Computed values

formula & space group & system & theory & remark & result \\
\hline
m-hafnium oxide & - & Au dopant on a Hf site (Au$_\text{Hf}$), spin state with total moment 0 μB for defect charge +1 and 1 μB for defect charge 0, metastable form of the defect at charge 0 & HISS & one charge is never the lowest (negative U); the host also self-traps holes; such barriers missed their lab check, and real ones can be far lower & classical capture barrier from the configuration-coordinate curves (hole capture at charge 0) 0.11 eV; Marcus capture barrier (hole capture at charge 0) 0.08 eV \\
4H-SiC & P63mc & interstitial B, net spin 1 μB at charge +2 and 0 μB at charge +1 & DD-r²SCAN & such barriers missed their lab check, and real ones can be far lower & classical capture barrier from the configuration-coordinate curves (hole capture at charge +1) 0.44 eV; Marcus capture barrier (hole capture at charge +1) 0.50 eV \\
β-silicon nitride & P6$_3$/m & interstitial C atom (C$_\text{i}$), spin state with total moment 1 μB for defect charge +1 and 2 μB for defect charge 0, metastable form of the defect at charge 0 & r²SCAN & from an extrapolated curve; such barriers missed their lab check, and real ones can be far lower & classical capture barrier from the configuration-coordinate curves (electron capture at charge +1) 0.01 eV \\
ordered Hf$_{0.5}$Zr$_{0.5}$O$_2$ & Pc & Ga dopant on a Hf site (Ga$_\text{Hf}$), spin state with total moment 2 μB for defect charge +1 and 1 μB for defect charge 0, metastable form of the defect at charge 0 & HSE & the same atoms are lower as another defect; the host also self-traps holes; from an extrapolated curve; such barriers missed their lab check, and real ones can be far lower & classical capture barrier from the configuration-coordinate curves (hole capture at charge 0) 0.06 eV; Marcus capture barrier (hole capture at charge 0) 0.06 eV \\
alpha-quartz silica & - & S dopant on an O site (S$_\text{O}$), μ$_{tot}$(q = +1) = 1 μB, μ$_{tot}$(q = 0) = 0 μB & r²SCAN & such barriers missed their lab check, and real ones can be far lower & classical capture barrier from the configuration-coordinate curves (hole capture at charge 0) 0.00 eV; Marcus capture barrier (hole capture at charge 0) 0.01 eV \\
GaN (gallium nitride) & - & Os dopant on a Ga site (Os$_\text{Ga}$), μ$_{tot}$(q = +2) = 1 μB, μ$_{tot}$(q = +1) = 0 μB & r²SCAN & such barriers missed their lab check, and real ones can be far lower & classical capture barrier from the configuration-coordinate curves (electron capture at charge +2) 0.88 eV; Marcus capture barrier (electron capture at charge +2) 0.89 eV; Marcus capture barrier (hole capture at charge +1) 0.02 eV \\
Si (silicon) & - & complex of a monovacancy and substitutional S (Vac$_\text{Si}$–S$_\text{Si}$), μ$_{tot}$(q = 0) = 0 μB, μ$_{tot}$(q = -1) = 1 μB & HISS & the spin is unsure; a lower electronic state was found; the carrier changes its orbital on the way; such barriers missed their lab check, and real ones can be far lower & classical capture barrier from the configuration-coordinate curves (electron capture at charge 0) 0.00 eV; Marcus capture barrier (electron capture at charge 0) 0.00 eV \\
InGaZnO4 & P2/m & W on In's site next to interstitial H, with its cations ordered, on the In site with 6 O neighbours at a mean 2.19 Å, net spin 1 μB at charge +3 and 2 μB at charge +2 & HSE & the pair isn't bound at some charges; from an extrapolated curve; such barriers missed their lab check, and real ones can be far lower & classical capture barrier from the configuration-coordinate curves (electron capture at charge +3) 0.03 eV; Marcus capture barrier (electron capture at charge +3) 0.03 eV; Marcus capture barrier (hole capture at charge +2) 0.67 eV \\